Simulation summary

C_{N} in Sc4SnBiN2 (scandium tin bismuth nitride) (space group P-6m2) (1 in 8) was studied in SevenNet-l3i5 (machine-learned potential), where its substitutional energy equals 2.38 eV.
The (101) face of TiTaSi (titanium tantalum silicide) (space group P4/nmm) (9.6 Å film) was studied in HSE06 (remark: doubtful: it includes the strain energy of another functional's geometry), where its surface energy σ equals 2.94 J m⁻².
Within PET-OMat-S (machine-learned potential), neutral Y_{i} in intermetallic YIrZn (space group P31m) (27-atom cell, from the pure elements) (remark: doubtful: a label or description may not fit the structure that was computed) is found to have an E_f of 2.25 eV.
A (010) film of Ta5Ru (about 14 Å thick ({110} on the underlying cubic axes)) was studied in LDA, where its work function φ equals 4.94 eV.